{"formula": "MoSi7Se8S7Cl", "sg": "P1", "xc": "r2SCAN+rVV10", "remark": "the magnetic order is undecided", "largest site-resolved magnetic moment [μB]": 1.92, "μ_0M_s [T]": 0.06, "magnetic energy difference ΔE = E_other − E_FM (lowest-energy other order) [meV per magnetic atom]": 0.0}
{"formula": "alpha-quartz GeO2", "sg": "P3_121", "xc": "r²SCAN", "E_f [eV per atom]": -1.76, "lab value": "formation enthalpy -1.929 eV/atom (hexagonal, 298 K)"}
{"formula": "rhombohedral Cu1 Te1", "sg": "R-3m", "xc": "r²SCAN", "computed band gap [eV]": 0.00}
{"formula": "Ti4Co7Si4", "sg": "R3m", "xc": "r²SCAN", "shear modulus of elasticity [GPa]": 115, "E-modulus [GPa]": 292}
{"formula": "tetragonal Ag2 Cd1 S4 Sn1", "sg": "I-4", "xc": "HSE06", "computed band gap [eV]": 1.47}
{"formula": "tetragonal Au2 Ti1", "sg": "I4/mmm", "xc": "r²SCAN", "ρ_calc [g/cm^3]": 14.48, "energy relative to the most stable decomposition products [meV per atom]": -61, "crystal binding energy relative to isolated atoms [eV per atom]": 4.30, "density of states at the Fermi level [per eV per atom]": 0.41}
{"formula": "trigonal Ba1 N8 Sr1 V4", "sg": "P-31m", "xc": "r²SCAN", "shear modulus of elasticity [GPa]": 47, "E-modulus [GPa]": 122}
{"formula": "rhombohedral Pt2 Sb3", "sg": "R-3", "xc": "r²SCAN", "E_f [eV per atom]": -0.40}
{"formula": "IrSb2", "sg": "P21/c", "xc": "r2SCAN+rVV10", "magnetic moment per atom [μ_B/atom]": 0.00}
{"formula": "GdAlO3", "sg": "Pnma", "xc": "r²SCAN", "shear modulus of elasticity [GPa]": 70, "E-modulus [GPa]": 179, "lab value": "GdAlO3 (perovskite, Pnma): shear modulus 120 GPa (isotropic aggregate value)"}
{"formula": "monoclinic Co1 La3 Mg1 O8 Sr1", "sg": "Cm", "xc": "r2SCAN+U", "cell volume per atom [Å³ per atom]": 13.3}
{"formula": "rhombohedral Cd1 O3 Po1", "sg": "R3c", "xc": "r²SCAN", "cell volume per atom [Å³ per atom]": 15.0}
{"formula": "rhombohedral BiAlO3", "sg": "R3c", "xc": "r2SCANh", "computed band gap [eV]": 4.21}
{"formula": "cubic Os2 Sc1 V1(111) surface", "sg": "Fm-3m", "xc": "r²SCAN", "surface energy per unit area [J m⁻²]": 3.03}
{"formula": "MgNiSiO4", "sg": "Imma", "case": "ion: O, by: vacancy, directions: 1", "xc": "r2SCAN+U (on a learned potential's structures, which DFT didn't relax again where its forces were small, with any size correction from that potential's own relaxations)", "remark": "here with no correction for the supercell's size", "O vacancy migration barrier along the lowest-energy path [eV]": 1.70}
{"formula": "Ca3N2", "sg": "Ia-3", "case": "neutral N vacancy", "xc": "r²SCAN", "remark": "unsure", "change in total cell magnetization due to one vacancy [μB]": 0.00}